Calculated properties

r2SCAN predicts that Sc4Zn3In in R-3m has a ρλ along the worst axis of 16.1 ×10⁻¹⁶ Ω m².
r2SCAN gives CuAg3Au4 in I4/mmm an unscreened Drude plasma energy of 8.47 eV, a lowest unscreened intraband plasma energy over electric-field directions of 8.09 eV, a localised surface plasmon Q factor (−ε_1/ε_2) for 633 nm light of 4.4, an α_s (opaque sample) of 18 %, a visible light transmittance of a 10 nm film of 56 % and an energy width ΔE of the hyperbolic window of 0.00 eV.
r2SCAN shifted to the HSE06 gap gives Rb2Np3O8(TeO3)2 in P-1 a long-wavelength refractive index of 1.87, an optical dielectric constant of 3.50, a n(589 nm) of 1.91, a long-wavelength refractive-index anisotropy of 0.101, a birefringence at a wavelength of 589 nm of 0.115 and a ν_d of 27.
r2SCAN predicts that La3MgAg4 in P4/mmm has a μ_0M of 0.012 T and a degree of spin polarisation at the Fermi energy of 8 %.
r2SCAN+rVV10 gives SrCaMgSbP in Cmc21 a single-crystal elastic constant C44 of 20.7 GPa, a single-crystal elastic constant C55 of 37.2 GPa and a single-crystal elastic constant C66 of 39.1 GPa.
r2SCAN predicts that Ca2MgAl3 in R-3m has a V/N of 22.6 Å³/atom.
r2SCAN predicts that La3Ir2Si3 in Cmcm has a per-atom electron population of the occupied Si(3p) states of 2.8 and a normalized first moment of the occupied Si 3p projected density of states about E_F of -2.94 eV.
r2SCAN predicts that V3WIr4 in Cmmm has a density of states at the Fermi level of 0.74 per eV per atom.